Calculated properties

Q: What does optB88-vdW//r²SCAN+rVV10 give for the reaction N-H* + Ru(PhEt)(Et-chd) → N-Ru(PhEt)(Et-chd·H)* (Ru(PhEt)(Et-chd) = (1-ethyl-1,4-cyclohexadiene)(ethylbenzene)ruthenium) on (3 NH<sub>2</sub> + 1 NH<sub>3</sub>) per 4 top Al atoms on AlN(0001) (1.00 nm² cell) (remark: not checked against measurements; includes a surface proton's move; the polar slab has an unscreened field)?
A: The reaction energy from the separated reactants to the adsorbed products is 1.35 eV.

Task: estimate the r²SCAN on r²SCAN+rVV10 geometries result for the reaction B-O + H2O → B-OH + H-O of one molecule with one B-O bond in borophosphosilicate glass (BPSG) with 3 B and 2 P atoms per 14 Si atoms (Si<sub>28</sub>B<sub>6</sub>P<sub>4</sub>O<sub>75</sub> cell) (at one 1.37 Å bond picked as typical, with the attacked B bonded to 3 O, and the leaving O to 1 B and 1 Si at an angle of 138° to the bond) (remark: not checked against measurements; the glass is a bond-switching model).
Answer: initial-state energy (molecule next to the bond) referenced to the free gas and the bare glass -0.37 eV

Task: estimate the ωB97X-D3(BJ) result for the transition state of the gas-phase ligand exchange AlCl3 + SiH(CH3)3 → AlHCl2 + SiCl(CH3)3 (singlet path).
Answer: Al···Cl separation in the bond undergoing cleavage 2.18 Å, bond order (Mayer) of the Al–Cl bond undergoing cleavage 0.82, Si···H separation in the bond undergoing cleavage 1.79 Å, bond order (Mayer) of the Si–H bond undergoing cleavage 0.39, r(Al–H) for the bond being formed 1.62 Å and forming-bond Al-H Mayer BO 0.54

Q: What does r²SCAN+rVV10 give for MoO2Cl2 adsorbed on a full inhibitor layer of (diethylamino)trimethylsilane (bound by SiMe3(NEt2) + H* → SiC3H9* + C4H11N; 2.7 per nm²) on amorphous Al2O3 with 7.2 OH per nm² (1.11 nm² cell) (remark: not checked against measurements; one patch of a glass that a learned potential made; the slab has a lower form)?
A: The molecular adsorption energy (negative if bound) is -0.60 eV.

Q: What does rev-vdW-DF2 give for SiBr<sub>2</sub>I<sub>2</sub> on Si-terminated TiSi(210) (b < c < a setting) (remark: an adsorbate has partly split; some starts fell apart, so it may be short-lived)?
A: The change in zero-point vibrational energy (ZPVE) upon adsorption is -0.01 eV, the Bader charge on the adsorbate (net) is -0.94 e, the ΔΦ (after minus before adsorption) at one adsorbate per 0.97 nm² is 0.38 eV and the maximum harmonic vibrational wavenumber of the adsorbate is 389 cm⁻¹.

Task: estimate the rev-vdW-DF2 result for the dissociation of Ta((CH<sub>3</sub>)<sub>3</sub>CNH<sub>2</sub>)(NH)* into Ta(NH)* and (CH<sub>3</sub>)<sub>3</sub>CNH<sub>2</sub>* on N-terminated ε-TaN(10-11) (remark: the barrier may be far too high, as the path may not begin at the reactant's lowest pose).
Answer: transition-state Ta–N bond length for the bond being broken 4.58 Å, magnitude of the TS imaginary frequency with the slab atoms held fixed 62 cm⁻¹, net atomic Bader charges summed over the adsorbate in the transition state 0.41 e and ΔZPE‡ (forward) -0.07 eV

Q: What does PBEsol ΔSCF on r²SCAN+rVV10 geometries give for a Si atom (in F3Si; bonded to 3 F, and to Ru of the surface) of reacted SiF4 (split into F3Si (on Ru) and F (on Al and Ru)) on bare RuAl(110) (coverage 1.00 per nm²) (remark: not checked against measurements; other products may be lower)?
A: The ΔE<sub>B</sub>(Si 2p3/2) relative to Si bound to 4 F in SiF<sub>4</sub>(g), with the adsorbate-free work function φ added to the Fermi-referenced E<sub>B</sub> is -5.51 eV.

Q: What does LAK on r²SCAN geometries give for a Ga atom (bonded to 4 O at 1.80 to 1.90 Å) in amorphous In-Ga-Zn oxide (In:Ga:Zn = 3:1:1) (defect-free, quenched sample 3) (remark: such values missed their lab check; a learned potential made the glass)?
A: The ⁷¹Ga NMR quadrupolar coupling parameter C_Q is -15.5 MHz.